| Formula | Symmetry | Functional | Result |
|---|---|---|---|
| TiTaNbMo₃ | #35 | PET-MAD-S 1.6 (machine-learned potential) | V/N 16.5 Å^3/atom |
| CaSn4 | I4/mmm | hybrid DFT (HSE06) | theoretical bandgap 0.00 eV |
| InZn2 | I4/mmm | DFT-PBEsol | formation energy 0.11 eV atom⁻¹ |
| CaOF | #12 | SevenNet-0 (machine-learned potential) | B_0 68 GPa |